[MACE-MPA-0 (machine-learned potential)] PuGe (space group Pnma) (remark: doubtful: it relaxed to a cell whose proportions differ from the given one's by over 8%): bulk modulus = 73 GPa
[PET-OMat-S (machine-learned potential)] ScB2C (space group Pmma): bulk modulus = 171 GPa
[r²SCAN] In2PAs (space group P-4m2): bulk modulus = 63 GPa
[MACE-MPA-0 (machine-learned potential)] NiPtTi2Ge2 (space group R3m): bulk modulus = 149 GPa
[PET-OMat-S (machine-learned potential)] Ti2Si (space group I4/mcm): bulk modulus = 141 GPa
[LDA] Fe2Co3PdNi2 (space group Cmmm): bulk modulus = 249 GPa
[PET-OMat-S (machine-learned potential)] FeRh2Te4 (space group P-1): bulk modulus = 58 GPa
[SevenNet-0+D3(BJ) (machine-learned potential)] vanadyl arsenate (space group P4/nmm): bulk modulus = 41 GPa
[SevenNet-0+D3(BJ) (machine-learned potential)] Rb2GeSb2 (space group Ibam), on the lattice of Rb2SnSb2: bulk modulus = 11 GPa
[PET-MAD-S 1.6 (machine-learned potential)] Hf6CO2 (space group P-31m): bulk modulus = 155 GPa
[PET-OMat-S (machine-learned potential)] PtAg3Cu4 (space group Pmm2): bulk modulus = 127 GPa
[SevenNet-l3i5 (machine-learned potential)] Ba2Cu2CoO2Se2 (space group I4/mmm): bulk modulus = 62 GPa
[WC] Li6AsSb (space group P-6m2): bulk modulus = 32 GPa
[HSE06] TcPt3O6 (space group Cmmm): bulk modulus = 258 GPa
[SevenNet-l3i5 (machine-learned potential)] Al4CuPtEu2 (space group Amm2): bulk modulus = 57 GPa
[r²SCAN] MgZrSe2 (space group P63/mmc): bulk modulus = 91 GPa